Calculations on In2PSb (space group I-42d) with DFT-HSE06 yield a formation energy from the elements of -0.3 eV per atom.
Calculations on Na2GeBr4 (space group Cmmm) with rev-vdW-DF2 yield a formation energy from the elements of -1.4 eV per atom.
Calculations on ZrAg2Au (space group I4/mmm) with DFT-r2SCAN yield a formation energy from the elements of -0.2 eV per atom.
Calculations on Cs2AlH5 (space group P4/mmm) with PBEsol+D3(BJ) yield a formation energy from the elements of -0.3 eV per atom.
With DFT-PBEsol, we obtain for Ni8PtPd (space group P4/m) a formation energy from the elements of 0.0 eV per atom.
Calculations on NaAsH2 (space group Cm) with DFT (LDA) yield a formation energy from the elements of -0.2 eV per atom.
With DFT (LDA), we obtain for HgAlSF (space group P3m1) a formation energy from the elements of -1.5 eV per atom.
Calculations on PdZrHg (space group P4/nmm) with optB88-vdW (remark: doubtful: it includes the strain energy of another functional's geometry) yield a formation energy from the elements of -0.4 eV per atom.
Calculations on AlWS4 (space group Cmmm) with DFT-r2SCAN yield a formation energy from the elements of -0.7 eV per atom.
With rMS-RPBEl, we obtain for Au3CsSe2 (space group P-3m1) a formation energy from the elements of -0.5 eV per atom.
Calculations on GaHg2AgTe4 (space group I-42m) with DFT (LDA) yield a formation energy from the elements of -0.2 eV per atom.
Calculations on SnPbMg2S4 (space group P2/m) with DFT-HSE06 yield a formation energy from the elements of -1.0 eV per atom.
Calculations on Pd2Mg3Ca2 (space group C2/m) with PET-OMat-S (machine-learned potential) yield a formation energy from the elements of -0.5 eV per atom.
With SevenNet-l3i5 (machine-learned potential), we obtain for Ga2AlZn3Y6 (space group Immm) a formation energy from the elements of -0.5 eV per atom.
With PET-MAD-S 1.6 (machine-learned potential), we obtain for Ag2Zn2AlGaS6 (space group P1) a formation energy from the elements of -0.8 eV per atom.
With DFT-r2SCAN, we obtain for VRbCl6 (space group C2/m) a formation energy from the elements of -1.5 eV per atom.
With DFT-r2SCAN, we obtain for Al2GaScN4 (space group P2/m) a formation energy from the elements of -1.3 eV per atom.
With MS1, we obtain for La3PAs2 (space group Immm) a formation energy from the elements of -1.7 eV per atom.
With PET-OMAD-S (machine-learned potential), we obtain for Nb3Ti3C4Si2 (space group P3m1) a formation energy from the elements of -0.8 eV per atom.
With DFT-r2SCAN, we obtain for CaRhZn (space group Imma) a formation energy from the elements of -0.5 eV per atom.
Calculations on thallium(I) hexafluoroarsenate (space group R-3) with DFT-PBEsol yield a formation energy from the elements of -2.2 eV per atom.
Calculations on Al2In5Sb7 (space group I-4m2) with r²SCAN+SOC (remark: doubtful: it includes the strain energy of another functional's geometry) yield a formation energy from the elements of -0.2 eV per atom.
With DFT-HSE06, we obtain for Co2W (space group Fd-3m) a formation energy from the elements of 0.1 eV per atom.
With DFT-HSE06, we obtain for CoIr4 (space group R-3m) a formation energy from the elements of 0.0 eV per atom.